Simulation summary

Task: estimate the SevenNet-0 (machine-learned potential) result for BaScB2O6 in R-3.
Answer: lowest optical phonon frequency at Γ (imaginary shown as negative) 61.34 cm⁻¹

When CoNi (Fm-3m) is measured, the ordered moment is 1.8 μB (for Co, neutron diffraction).
Task: estimate the optB86b-vdW result for CoNi in #166.
Answer: electronic DOS in a window of about ±0.2 eV centered on the Fermi energy 1.118 states/eV per atom, average vF 3.326 10⁵ m/s, electron spin polarization in an energy window around EF -72.02 %, largest local spin magnetic moment μ_spin 1.599 μB and energy difference ΔE with respect to the P4/nmm phase 9.84 meV per atom

Task: estimate the vdW-DF-cx result for La4IrO7 in #12 (under 2 GPa).
Answer: electronic DOS in a window of about ±0.4 eV centered on the Fermi energy 0.249 states/eV per atom

Task: estimate the PET-OMat-S (machine-learned potential) result for NbPt2Al3 in P4/mmm.
Answer: cell volume per atom 15.4 Å³ per atom